crystal & symmetry & method & density of electronic states at εF [per eV per atom] \\
\hline
TaPt3Zn2 & P4/mmm & r2SCAN & 0.34 \\
Sr2Pt8Ge & Amm2 & r2SCAN & 0.48 \\
La2SnSb4 & P-4m2 & r2SCAN+rVV10 & 0.31 \\
RhPtZn4 & C2/m & r2SCAN & 0.28 \\
Y6RuAg5 & Cmmm & r2SCAN & 0.73 \\
La2SnTe5 & Pbam & r2SCAN+rVV10 & 0.33 \\
SrNbV2O8 & P-3m1 & r2SCAN+U & 0.15 \\
CaFe4Sn6 & I-42m & r2SCAN & 0.51 \\